DFT results

crystal, space group, system, method, remark, workfunction [eV], experimental value
VGaO₃, Cmcm, "(010) face, film 18.1 angstroms in thickness", optB88-vdW, not the ground state, 3.73, -
IrRhZn4Si2, P-6m2, "(11-20) surface, 8.1 Å film", HISS, "doubtful: the cells may differ in a second way, such as a distortion that only some of them made, so their differences needn't come from the stated change", 4.99, -
SrLa₂, -, "(110) thin film, thickness ≈ 8 Å, Ba substituted for the outermost Sr", WC, -, 1.38, -
SrRh₂Al₂, P4/nmm, "(100) face, film 8.6 angstroms in thickness", DFT-PBEsol, -, 3.76, -
CaYIr, -, "(110) thin film, thickness ≈ 7 Å, Sr substituted for the outermost Ca", DFT (LDA), -, 3.03, -
Co3Ni2, R-3m, "(11-20) surface, 7.3 Å film", DFT-PBEsol, -, 4.52, -
ordered ZrIn₀.₅Al₀.₅, I4/mmm, "(100) face, film 4.3 angstroms in thickness", DFT-HSE06, -, 3.64, -
Hf3P, Cmcm, "(010) surface, 5.1 Å film", DFT-HSE06, -, 4.07, -
TiPdP, -, "(001) thin film, approximately 11 Å thick, indexed in the ordered unit cell, with Zr on the outermost Ti sites", DFT-HSE06, -, 3.41, -
Ca6NiAs2, P-62m, "(10-10) surface, 20.4 Å film", DFT (LDA), -, 2.46, -
La₂PtGa, P2₁/m, "(010) face, film 10.8 angstroms in thickness", DFT-PBEsol, -, 3.16, -
TiVAl₂, -, "(100) thin film, approximately 8 Å in thickness, {110}-oriented in the parent tetragonal frame, thallium in place of the outermost aluminum", DFT-PBEsol, -, 4.19, -
AA-stacked graphite (C), -, "2D form, 1-layer", rev-vdW-DF2, doubtful, 4.40, "C (graphene): work function 4.79 eV (quasi-free-standing monolayer on SiC, hydrogen-intercalated)"
IrCoNi₂Al₄, I4mm, "(100) face, film 4.0 angstroms in thickness", DFT-HSE06, -, 4.88, -
Zr₂MoGe₆, C222, "(001) face, film 20.6 angstroms in thickness", DFT (LDA), -, 3.82, -
Mg₂La₃In, P4/mmm, "(101) face, film 14.8 angstroms in thickness", r2SCAN+SOC, -, 2.85, -